DFT results

- Mn₃CrSe₈ (R3̄m): r2SCAN+rVV10 total magnetic moment per atom 0.9 Bohr magnetons per atom
- Li2CuPtO4 (P2/m): r2SCAN+U total magnetic moment per atom 0.0 Bohr magnetons per atom
- CaRuO3 (P6322): DFT (r2SCAN) total magnetic moment per atom 0.0 Bohr magnetons per atom
- ScTi2Cu4 (I4/mmm): DFT (r2SCAN) total magnetic moment per atom 0.0 Bohr magnetons per atom